DFT results

With r2SCAN+U, we obtain for LiV6O13 (C2/m) an ε″ (interband, 0.5 eV) of 1.2, an ε″ (interband, 0.75 eV) of 3.6, an ε″ (interband, 1 eV) of 5.4, an ε″ (interband, 1.25 eV) of 3.9, an ε″ (interband, 1.5 eV) of 5.4 and an ε″ (interband, 2 eV) of 2.3.
With r²SCAN, we obtain for TaW8Mo3 (C2/m) an ε″ (interband, 0.5 eV) of 30, an ε″ (interband, 0.75 eV) of 28, an ε″ (interband, 1 eV) of 25, an ε″ (interband, 1.25 eV) of 26, an ε″ (interband, 1.5 eV) of 28 and an ε″ (interband, 2 eV) of 27.
With r²SCAN, we obtain for SrAu5Sn2 (Immm) an ε″ (interband, 0.5 eV) of 68, an ε″ (interband, 0.75 eV) of 51, an ε″ (interband, 1 eV) of 29, an ε″ (interband, 1.25 eV) of 23, an ε″ (interband, 1.5 eV) of 21 and an ε″ (interband, 2 eV) of 20.
Calculations on ZrCo2Al5 (I4/mmm) with r²SCAN yield an ε″ (interband, 0.5 eV) of 39, an ε″ (interband, 0.75 eV) of 29, an ε″ (interband, 1 eV) of 27, an ε″ (interband, 1.25 eV) of 26, an ε″ (interband, 1.5 eV) of 20 and an ε″ (interband, 2 eV) of 17.
With r²SCAN, we obtain for Ru2HfAl (Fm-3m) an ε″ (interband, 3 eV) of 8.2 and an ε″ (interband, 5 eV) of 15.
Calculations on Hf2Pt9Ge (P4/mmm) with r²SCAN yield an ε″ (interband, 0.5 eV) of 15, an ε″ (interband, 0.75 eV) of 17, an ε″ (interband, 1 eV) of 21, an ε″ (interband, 1.25 eV) of 24, an ε″ (interband, 1.5 eV) of 36 and an ε″ (interband, 2 eV) of 34.
Calculations on ErFe4Al8 (I4/mmm) with r²SCAN yield an ε″ (interband, 3 eV) of 15 and an ε″ (interband, 5 eV) of 12.
With r²SCAN, we obtain for V5GaB2 (I4/mcm) an ε″ (interband, 0.5 eV) of 76, an ε″ (interband, 0.75 eV) of 46, an ε″ (interband, 1 eV) of 35, an ε″ (interband, 1.25 eV) of 34, an ε″ (interband, 1.5 eV) of 30 and an ε″ (interband, 2 eV) of 22.
With r²SCAN, we obtain for Y2AlSn (P2_1/m) an ε″ (interband, 0.5 eV) of 31, an ε″ (interband, 0.75 eV) of 24, an ε″ (interband, 1 eV) of 19, an ε″ (interband, 1.25 eV) of 14, an ε″ (interband, 1.5 eV) of 13 and an ε″ (interband, 2 eV) of 13.
Calculations on Ba2In2Bi2P (C2/m) with r2SCAN+rVV10 yield an ε″ (interband, 3 eV) of 12 and an ε″ (interband, 5 eV) of 6.4.
Calculations on BaRhPdIn2 (P4/nmm) with r²SCAN yield an ε″ (interband, 3 eV) of 7.2 and an ε″ (interband, 5 eV) of 3.8.
Calculations on beta-Mn-type Mo3Co2N with r²SCAN yield an ε″ (interband, 0.5 eV) of 98, an ε″ (interband, 0.75 eV) of 77, an ε″ (interband, 1 eV) of 64, an ε″ (interband, 1.25 eV) of 47, an ε″ (interband, 1.5 eV) of 43 and an ε″ (interband, 2 eV) of 37.
Calculations on ScHf4Se8 (R-3m) with r²SCAN yield an ε″ (interband, 3 eV) of 4.9 and an ε″ (interband, 5 eV) of 6.6.
Calculations on Pd9Au2Sn (P4/mmm) with r²SCAN yield an ε″ (interband, 0.5 eV) of 151, an ε″ (interband, 0.75 eV) of 71, an ε″ (interband, 1 eV) of 45, an ε″ (interband, 1.25 eV) of 32, an ε″ (interband, 1.5 eV) of 24 and an ε″ (interband, 2 eV) of 16.
Calculations on SrMg2ZnGe (I4mm) with r²SCAN yield an ε″ (interband, 3 eV) of 11 and an ε″ (interband, 5 eV) of 4.9.
Calculations on BaSrCa2Rh (P4/mmm) with r²SCAN yield an ε″ (interband, 0.5 eV) of 51, an ε″ (interband, 0.75 eV) of 31, an ε″ (interband, 1 eV) of 21, an ε″ (interband, 1.25 eV) of 17, an ε″ (interband, 1.5 eV) of 15 and an ε″ (interband, 2 eV) of 11.